Simulation summary

Calculations on a Si atom (in a molecule with no bond to the surface; bonded to 3 O and C) of intact adsorbed SiMe(OMe)3 on hydroxylated α-cristobalite SiO2(101) (single silanols, 4.9 OH/nm²) (coverage 0.61 per nm²) with r2SCAN on r2SCAN+rVV10 geometries yield a ground-state Bader charge of Si of 3.10 e, a q_Bader(Si) with the core hole (hole charge included) of 2.98 e and a number of electrons gained by the adsorbate on core-hole formation from Bader analysis, which overestimates the charge transfer of 0.07.
Calculations on the elementary step cyclo[C(CHCH2)CH(O)CHCHCH]* → cyclo[C(CHCH)CH(O)CHCHCH]* + H* on the Rh(100) surface with harmonic transition-state theory on RPBE//rev-vdW-DF2 yield a log10 of the rate constant of the forward reaction in s⁻¹ at 200 °C of 6.4, a log10 of the rate constant of the forward reaction in s⁻¹ at 300 °C of 7.5, a log10 of the rate constant of the forward reaction in s⁻¹ at 400 °C of 8.3 and a log10 of the reverse reaction rate per site in s⁻¹ at unit coverages and 300 °C of 8.4.
Calculations on the beryllium–zinc complex (Be_Ga–Zn_Ga) in wurtzite gallium nitride (net spin 1 μB at charge -1 and 0 μB at charge -2) with HISS (remark: the pair isn't bound at some charges) yield a ΔQ (-1/-2) of 2.55 amu^½ Å and a maximum atomic displacement between charge states -1 and -2 of 0.26 Å.
Calculations on a surface Hf atom (bonded to 6 O, and to O of the adsorbate; 2.0 Å below the adsorbate-free surface's top heavy atom) beside intact adsorbed iPrOH on hydroxyl-terminated monoclinic HfO2 (-111) (terminal OH: 2.3 nm⁻², bridging OH: 2.3 nm⁻², H2O: 2.3 nm⁻²) (coverage 0.76 per nm²) with r2SCAN ΔSCF on r2SCAN+rVV10 geometries (remark: its lab check passed, but had no case like this; its calibration, in a metal, may not carry over; less sure for a transition metal in a compound) yield a Hf 4f7/2 BE (vs. E_vac of the adsorbate-free surface, one-point calibration to experiment) of 21.14 eV.
Calculations on the carbon–yttrium complex (C_Al–Y_Al) in α-alumina (space group R-3c) (charge 0, spin 1/2, about C1 symmetry, nucleus: Y with 7 O at 1.98 to 2.98 Å, part of the defect, 3.19 Å from the atom with the most spin) with PBEsol on HSE06 geometries yield an integrated spin magnetization in the atom's Voronoi volume of 0.009 electrons.
Calculations on Bi on Y's site in cubic Y2O3 (space group Ia-3) (in its lowest form at each charge) with r²SCAN (remark: not checked against measurements) yield a transition level (0/2+) above E_v of 1.09 eV, a d(E_T − E_V)/dp, +2/0 level of 22 meV/GPa and a pressure coefficient of the (+2/0) transition level relative to the conduction band, as depth below the CBM of 5 meV/GPa.
With G0W0@ωB97X-D3(BJ)//ωB97X-D3(BJ), we obtain for gaseous Si(OMe)2(OEt) (name: ethoxodimethoxosilicon) (remark: not checked against measurements) a BE of occupied level 13 (levels counted from the highest, degeneracies grouped) of 16.0 eV, a BE of occupied level 14 (levels counted from the highest, degeneracies grouped) of 16.7 eV, a BE of occupied level 15 (levels counted from the highest, degeneracies grouped) of 16.7 eV, a BE of occupied level 16 (levels counted from the highest, degeneracies grouped) of 17.9 eV, a BE of occupied level 17 (levels counted from the highest, degeneracies grouped) of 20.6 eV and a BE of occupied level 18 (levels counted from the highest, degeneracies grouped) of 22.6 eV.
Calculations on phosphorus incorporated on the magnesium sublattice (P_Mg) in MgO2Zn (space group Pmc2_1) (an ordered alloy) with r2SCAN with HSE06 band edges (remark: an unsure finite-size correction) yield a ZPL position for hole capture by a center of charge +1 of 3.02 eV, a relaxation energy for hole capture in charge state +1 of 2.40 eV, a ⟨ħω⟩ (h⁺ capture, initial q = +1) of 37 meV, a lower-bound estimate of the Huang–Rhys parameter S for hole trapping in charge state +1 of 65.4 and a ΔE_b (classical, nonradiative hole capture, q = +1) of 0.04 eV.
Calculations on a random distribution of W on the Ni sublattice of nickel disilicide (space group Fm-3m) (12.1 per 100 lattice sites, or 36% of the Ni sites, atoms at rest, averaged over directions) with LDA + Kubo-Greenwood on PBEsol geometries (remark: many defects may have changed form on relaxing; a cell changed shape, which a film might not allow; not fully relaxed) yield a residual (zero-temperature) resistivity of 211 micro-ohm cm and a ratio of residual resistivity ρ_0 to defect content of 17 μΩ cm per % of sites.
With HSE06, we obtain for an O-vacancy defect with NH added, near the a-Al2O3/a-In3GaZn2O8 heterointerface (0.4 Å into the amorphous In3GaZn2O8 from interface 1) (remark: one site in one model; a lower structure may be missing; its depth differs with its charge; not checked against measurements) an energy released on binding a free NH radical (positive if bound), charge +2 throughout of 1.62 eV.
Calculations on polar orthorhombic (Pca21) HfO2 with Ba on 6.25% of the cation sites and Ta on 12.5% of the cation sites (stress-free, one quasi-random Hf26Ta4Ba2O64 cell, uniform polarization reversal through the tetragonal structure) with HSE06 on r2SCAN+rVV10 geometries (remark: not checked against measurements; the tetragonal structure is no minimum here, so the path may pass by others) yield a ferroelectric switching barrier of 44.3 meV per formula unit.
With r²SCAN, we obtain for an In atom (bonded to 5 O; 2.79 Å from the defect) at interstitial H (charge -1; as H on metal; nearest metals In at 1.8 Å, Zn at 2.7 Å, In at 2.8 Å, Zn at 2.9 Å and Zn at 2.9 Å) in amorphous indium zinc oxide with an atomic In:Zn ratio of 1:5 (remark: not checked against measurements; a learned potential made the glass; usually not the lowest form at this charge; includes a lasting rearrangement of the glass; without the cell's charged background, about 0.2 eV higher per unit of positive charge; with the core hole its sign may differ) an initial-state chemical shift of the In 1s binding energy from its mean in the defect-free film of 0.13 eV and an initial-state In 1s core-level binding energy shift relative to the same atom in the defect-free structure of -0.07 eV.
With binary-encounter-Bethe (BEB) theory on Hartree-Fock orbitals with an ωB97M-V threshold, we obtain for gaseous MgCp(iPr) (name: (cyclopentadienyl)(isopropyl)magnesium) (remark: not checked against measurements) a total electron-impact ionization cross section at 70 eV of 22.1 Å², a total electron-impact ionization cross section at 100 eV of 21.2 Å², a total electron-impact ionization cross section at 200 eV of 16.5 Å², a total electron-impact ionization cross section at 500 eV of 9.52 Å² and a total electron-impact ionization cross section at 1000 eV of 5.73 Å².
Calculations on Cl substituting for Si at the coincidence interface of tetragonal MoSi2(110) with N-terminated WC-type TaN(0001) (one solute atom per 0.71 nm², matched at 4:9 surface cells, rotated by 0.1°, TaN strained by 2.8% and 2.5%) with PBEsol (remark: the same calculation in r2SCAN missed its lab check; an idealized interface, with no sites tried inside the TaN; the fracture surfaces are metastable) yield a Rice-Wang change in work of separation per solute atom, solute on the MoSi2 fracture surface (negative if embrittling) of -4.34 eV.
With r2SCAN on HSE06 geometries, we obtain for the nitrogen–nitrogen complex (N_O–N_O) in A-type lanthanum oxide (charge -1, spin 1/2, on the O site with 6 La at a mean 2.73 Å and the O site with 4 La at a mean 2.39 Å, about Cs symmetry, nucleus: La with 6 O at 2.37 to 2.80 Å and 1 N at 2.74 Å, 2.74 Å from the atom with the most spin) (remark: this charge is never the stable one; the isotropic part lacks core polarization) an A_iso(¹³⁹La) of -22.3 MHz and a lanthanum-139 axial hyperfine parameter b (with A∥ = a + 2b) of -1.86 MHz.
With RPBE//rev-vdW-DF2, we obtain for the reaction Si3H8* → SiH3SiH2* + SiH3* on Ni/Si-terminated NiSi(111) precovered with 1.9 (Cp) per nm² (1.54 nm² cell) (remark: the reactant is unbound in this method, so this means little) an energy barrier for the surface reaction from the adsorbed initial state of 1.03 eV.